Computed values

Task: estimate the ωB97M-V/SMD//B3LYP-D4 result for the third TS of NH₂O⁻-induced Si–N bond scission in aqueous SiF₃-N(SiH₃)₂ (a molecular model of silicon nitride) (3 further explicit waters, etchant at 1 mol/L, associative path; at this point: Si-N breaks).
Answer: Si–N(leaving group) Wiberg bond index 0.69, IAO charge on the central Si atom 1.93 e and IAO charge on the leaving N -1.31 e

Q: What does ωB97M-V/SMD//B3LYP-D4 give for the fifth intermediate in the aqueous cleavage of the Si-N bond of Si(NH2)3-NHSiH3 (a cluster model of silicon nitride) by water (helped by ethylenediamine) (3 further explicit waters, etchant at 1 mol/L, associative path; at this point: adduct)?
A: The Si–N(leaving group) Wiberg bond index is 0.41, the IAO charge on the central Si atom is 1.70 e, the IAO charge on the leaving N is -0.95 e and the Wiberg bond index (WBI) for the new Si-O bond is 0.86.

Q: What does ωB97M-V/SMD//B3LYP-D4 give for the second transition state of the Si-N bond-breaking wet-etch reaction between aqueous HF and Si(NHSiH₃)₂(NH₂)-NH₂ (SiN_x cluster model) (3 further explicit waters, etchant at 1 mol/L, associative path; at this point: Si-N breaks)?
A: The Si–N(leaving group) Wiberg bond index is 0.11, the IAO charge on the central Si atom is 1.82 e and the IAO charge on the leaving N is -0.84 e.

Task: estimate the ωB97M-V/SMD//B3LYP-D4 result for the fourth intermediate in the aqueous cleavage of the Si-N bond of Si(NH2)2F-NH2 (a cluster model of silicon nitride) by F⁻ (3 further explicit waters, etchant at 1 mol/L, associative path; at this point: adduct).
Answer: Si–N(leaving group) Wiberg bond index 0.39, IAO charge on the central Si atom 1.82 e, IAO charge on the leaving N -0.75 e and Wiberg bond index (WBI) for the new Si-O bond 0.59

Q: What does ωB97M-V/SMD//B3LYP-D4 give for the second transition state in the aqueous cleavage of the Si-N bond of Si(CH3)(NH2)2-NHSiH3 (a cluster model of SiCN) by water (3 further explicit waters, in pure water, associative path; at this point: H transfer)?
A: The Si–N(leaving group) Wiberg bond index is 0.50, the IAO charge on the central Si atom is 1.66 e and the IAO charge on the leaving N is -1.02 e.

Q: What does ωB97M-V/SMD//B3LYP-D4 give for the fifth transition state in the aqueous cleavage of the Si-N bond of SiF3-N(SiH3)2 (a cluster model of silicon nitride) by water (helped by HF) (3 further explicit waters, etchant at 1 mol/L, associative path; at this point: Si-F breaks and 2 H transfers)?
A: The Si–N(leaving group) Wiberg bond index is 0.46, the IAO charge on the central Si atom is 1.97 e and the IAO charge on the leaving N is -1.10 e.

Q: What does ωB97M-V/SMD//B3LYP-D4 give for the first transition state in the aqueous cleavage of the Si-N bond of Si(OH)-NH at a corner of the cage Si4(NH)6, whose other corners bear H (a cluster model of silicon nitride) by water (helped by H3PO4) (3 further explicit waters, etchant at 1 mol/L, associative path; at this point: Si-O forms)?
A: The Si–N(leaving group) Wiberg bond index is 0.74, the IAO charge on the central Si atom is 1.77 e, the IAO charge on the leaving N is -1.18 e and the Wiberg bond order of the Si–O bond being formed is 0.13.

Q: What does ωB97M-V/SMD//B3LYP-D4 give for the first intermediate in the aqueous cleavage of the Si-N bond of SiF3-NHSiH3 (a cluster model of silicon nitride) by H2PO4⁻ (3 further explicit waters, etchant at 1 mol/L, associative path; at this point: adduct)?
A: The Si–N(leaving group) Wiberg bond index is 0.79, the IAO charge on the central Si atom is 1.95 e, the IAO charge on the leaving N is -1.19 e and the Wiberg bond index (WBI) for the new Si-O bond is 0.61.

Task: estimate the ωB97M-V/SMD//B3LYP-D4 result for the fourth transition state in the aqueous cleavage of the Si-N bond of Si(NH2)2(OH)-NHSiH3 (a cluster model of silicon nitride) by water (helped by ethylenediamine) (3 further explicit waters, etchant at 1 mol/L, associative path; at this point: Si-N breaks).
Answer: Si–N(leaving group) Wiberg bond index 0.19, IAO charge on the central Si atom 1.76 e and IAO charge on the leaving N -0.99 e

Task: estimate the ωB97M-V/SMD//B3LYP-D4 result for the silicon nitride cluster model Si(NH₂)₃-NHSiH₃ in the second intermediate state of its H₂SO₄-facilitated Si–N hydrolysis in water (3 further explicit waters, etchant at 1 mol/L, its parts already together, associative path; at this point: adduct).
Answer: Si–N(leaving group) Wiberg bond index 0.78, IAO charge on the central Si atom 1.74 e, IAO charge on the leaving N -1.18 e and Wiberg bond index (WBI) for the new Si-O bond 0.71

Task: estimate the ωB97M-V/SMD//B3LYP-D4 result for the second reaction intermediate for Si–N bond cleavage by HF in the silicon nitride cluster model Si(NHSiH₃)₂(NH₂)-NH₂ in aqueous solution (3 further explicit waters, etchant at 1 mol/L, associative path; at this point: adduct).
Answer: Si–N(leaving group) Wiberg bond index 0.43, IAO charge on the central Si atom 1.76 e, IAO charge on the leaving N -0.78 e and Wiberg bond index (WBI) for the new Si-F bond 0.45

Task: estimate the ωB97M-V/SMD//B3LYP-D4 result for aqueous SiF-NH at a corner of the cage Si4(NH)6, whose other corners bear H (before the bond indicated by the dash is attacked).
Answer: Si–N(leaving group) Wiberg bond index 0.77, IAO charge on the central Si atom 1.85 e, IAO charge on the leaving N -1.21 e, highest occupied molecular orbital (HOMO) energy -9.376 eV and E(LUMO) (may correspond to a diffuse state) 0.740 eV

Task: estimate the ωB97M-V/SMD//B3LYP-D4 result for the second intermediate in the aqueous cleavage of the Si-N bond of Si(NHSiH3)2(OH)-NHSiH3 (a cluster model of silicon nitride) by NH2OH (by its O) (3 further explicit waters, etchant at 1 mol/L, associative path; at this point: adduct).
Answer: Si–N(leaving group) Wiberg bond index 0.75, IAO charge on the central Si atom 1.74 e and IAO charge on the leaving N -1.18 e

Task: estimate the ωB97M-V/SMD//B3LYP-D4 result for the fifth transition state in the aqueous cleavage of the Si-N bond of Si(NHSiH3)(NH2)2-NH2 (a cluster model of silicon nitride) by HF with H3O⁺ (3 further explicit waters, etchant at 1 mol/L, its parts already together, associative path; at this point: Si-N breaks).
Answer: Si–N(leaving group) Wiberg bond index 0.07, IAO charge on the central Si atom 1.85 e and IAO charge on the leaving N -0.86 e

Task: estimate the ωB97M-V/SMD//B3LYP-D4 result for the first transition state in the aqueous cleavage of the Si-N bond of SiH(NH2)2-NHSiH3 (a cluster model of hydrogen-rich nitride or polysilazane) by HF (3 further explicit waters, etchant at 1 mol/L, associative path; at this point: Si-F forms).
Answer: Si–N(leaving group) Wiberg bond index 0.83, IAO charge on the central Si atom 1.52 e, IAO charge on the leaving N -1.19 e and Wiberg bond order of the Si–F bond being formed 0.05

Q: What does ωB97M-V/SMD//B3LYP-D4 give for the second transition state in the aqueous cleavage of the Si-N bond of Si(OH)2-NH in the ring Si(OH)2NH(SiH2NH)2 (a cluster model of silicon nitride) by H3PO4 (3 further explicit waters, etchant at 1 mol/L, associative path; at this point: H transfer)?
A: The Si–N(leaving group) Wiberg bond index is 0.38, the IAO charge on the central Si atom is 1.82 e and the IAO charge on the leaving N is -0.94 e.